Formula; Case; Method; Remark; E_vac − E_VBM averaged over both surfaces [eV]; EA (average of both surfaces) [eV]; Theoretical band gap E_g (counting any surface states) [eV]
a free-standing (110) film of 8 cation layers cut from monoclinic (P21/c) ZrO2; with 1 × (O replaced by 2 Cl) on each face per 39 Å² cell; r2SCAN+rVV10; "not checked against measurements; the k-mesh can miss a band edge"; 8.40; 4.55; 3.8
freestanding Hf0.5Zr0.5O2 membrane with (-111) faces and 2 cation layers, derived from the monoclinic P21/c polymorph; Hf and Zr in alternate planes, with 4 H2O taken up on each face per 44 Å² cell; r2SCAN+rVV10; "not checked against measurements; some molecules are loosely bound and turn easily; sensitive to the arrangement of H; the k-mesh can miss a band edge"; 5.54; 0.93; 4.6